DFT results

antiperovskite Ca3NBi in Pm-3m | PBEsol | highest zone-centre vibration of the computed cell: 301.4 cm⁻¹
D019 Co₃W in P6₃/mmc, (0001) facet, 8.2 Å thick | r²SCAN | density of states within about 0.2 eV of the Fermi level: 0.850 states/eV per atom | spin polarisation near the Fermi level: -17.43 % | largest spin moment on one atom: 1.145 μB
tetragonal CoSn₂ in I4/mcm, (101) facet, 10.2 Å thick | PBE (remark: doubtful: it includes the strain energy of another functional's geometry) | surface energy: 0.67 J/m²
rock-salt AlAs in Fm-3m | vdW-DF-cx (remark: doubtful) | density of states within about 0.4 eV of the Fermi level: 0.316 states/eV per atom